Calculated properties

Si(111) terminated with one H per outermost Si atom, etch step (*Si)Ge(OH)3 → *Si(OH) + Ge(OH)2(g) (Ge(OH)2 leaving), 1.15 nm² cell by RPBE//r2SCAN+rVV10 (remark: r2SCAN+rVV10 missed its lab check on desorption) -> reaction energy (to the separated products) -0.22 eV, desorption energy of the gaseous product 0.01 eV
amorphous SiO2 with 4.1 OH per nm², reaction O-[C4H12NSi]* + HfCl4 → O-HfCl3* + [C4H12NSi]Cl at a full inhibitor layer of bis(dimethylamino)dimethylsilane (bound by SiMe2(NMe2)2 + H* → SiC4H12N* + C2H7N; 2.1 per nm²), 1.45 nm² cell by ωB97M-V//r2SCAN+rVV10 (remark: not checked against measurements; one patch of a glass that a learned potential made; other bonds change too; the slab has a lower form) -> reaction energy (from the separated reactants to the adsorbed products) -1.07 eV, reaction energy (from the separated reactants to the separated products) -0.27 eV
CHCHCHCHCHCH(ads) → CHCHCHCH(ads) + C₂H₂(ads) on Mo(110) by rev-vdW-DF2 (remark: not checked against measurements) -> reaction energy (each species adsorbed separately) -1.05 eV
surface step AlH(acac)* → AlH* + acac* on the Ru(0001) surface, acac: acetylacetonate by RPBE//rev-vdW-DF2 (remark: this method puts whole depositions too far uphill) -> reaction energy (each species adsorbed separately) 1.98 eV
WH_ads → W_ads + H_ads on the (110) surface of tungsten by r2SCAN+rVV10//rev-vdW-DF2 (remark: this method puts whole depositions too far uphill) -> reaction energy (each species adsorbed separately) -0.36 eV
surface reaction Rh(C₂H₅)Cl₂(ads) + H(ads) → RhCl₂(ads) + C₂H₆(ads) on Rh(111) by r2SCAN+rVV10//rev-vdW-DF2 (remark: this method puts whole depositions too far uphill; the slab's lower magnetic state isn't used) -> reaction energy (each species adsorbed separately) 0.05 eV
the reaction Ir(chd)* → Ir* + chd* on Ir(111), chd: 1,3-cyclohexadiene by r2SCAN+rVV10//rev-vdW-DF2 (remark: this method puts whole depositions too far uphill) -> reaction energy (each species adsorbed separately) 0.46 eV
CH₃CH(CH₃)O_ad → CH₃CHCH₃_ad + O_ad on Al-terminated γ-TiAl (110) by optB88-vdW//rev-vdW-DF2 (remark: not checked against measurements) -> reaction energy (each species adsorbed separately) -0.95 eV
reaction BO* → B* + O* on Si-terminated C54-TiSi₂(111) by r2SCAN+rVV10//rev-vdW-DF2 (remark: not checked against measurements; the surface itself rearranges) -> reaction energy (each species adsorbed separately) -0.44 eV
elementary step SiBr₂Cl* + * → SiBrCl* + Br* on Mo₃Si(110) with Si termination by optB88-vdW//rev-vdW-DF2 (remark: not checked against measurements) -> reaction energy (each species adsorbed separately) 0.06 eV
the reaction CNH2* → NH2* + C* on Al-terminated Al3Ta(110) by r2SCAN+rVV10//rev-vdW-DF2 (remark: not checked against measurements) -> reaction energy (each species adsorbed separately) -0.70 eV